Simulation summary

DFT-r2SCAN gives Sc₄Fe₄Ge₇ [I4/mmm] a bulk modulus of 111 GPa. DFT-r2SCAN gives the (10-10) surface of Pd4PbSb3 [P-6m2] a surface energy of 0.79 J/m2. r2SCAN+rVV10 gives interstitial As in Cd3BeSe4 [P-43m] a binding energy of one added As atom of -2.65 eV, a volume that one added As atom takes up of 26.0 Å³ and a change of the cell's net moment with one As atom added of 1 μB. DFT-HSE06 gives PbNiF₆ [R-3] a formation energy of -2.15 eV/atom. DFT-HSE06 predicts that LiNiNbO₄ [P4₃22] has a net magnetic moment of 0.00 μB/atom. DFT-r2SCAN predicts that InAlO2 [Pna21] has a formation energy of -2.25 eV/atom. DFT-HSE06 predicts that BaO3 [Aea2] has a least vertical distance from the electrons' band to the next, near its edge, in HSE06, up to 5 eV of 0.32 eV. the study of adsorption in HSE06+D4 (starting from r2SCAN's structures) predicts that the (010) surface of Ba2Ta2O7 [Cmcm] has an adsorption energy of OH by HSE06+D4 of 2.44 eV.